Calculated properties

Calculations on wz-GaN:Ca,Nb with 8.33% Ca and 4.17% Nb as percentages of all cation sites (fully relaxed, single Ga42Ca4Nb2N48 SQS, single domain) with r2SCAN+rVV10 yield a frozen-ion piezoelectric stress coefficient e33 of -0.87 C/m2, an ion-relaxation contribution to e33 of 1.88 C/m2 and a C33 (clamped-ion) of 412 GPa. Calculations on wz-ZnO:Na,In with 16.7% Na and 16.7% In as percentages of all cation sites (fully relaxed, single Zn32Na8In8O48 SQS, single domain) with r2SCAN+rVV10 (remark: the gap is narrow, which makes responses unsure) yield a frozen-ion piezoelectric stress coefficient e33 of -0.46 C/m2, an ion-relaxation contribution to e33 of 2.19 C/m2 and a C33 (clamped-ion) of 266 GPa.